First-principles data

DFT (r2SCAN) run on YNi4B (P6/mmm), (0001) surface (remark: on the Ni side of (0001), next to Ni) finished: kinetic barrier to dissociation of surface-bound H2 with the r2SCAN meta-GGA = 0.03 eV, E_ads(dissociated H2, adjacent fragments, r2SCAN) = -1.23 eV, TS energy for H2 bond scission calculated with the r2SCAN meta-GGA = -0.27 eV
DFT (r2SCAN) run on Pt2B (P63/mmc), (10-13) surface finished: WF = 5.21 eV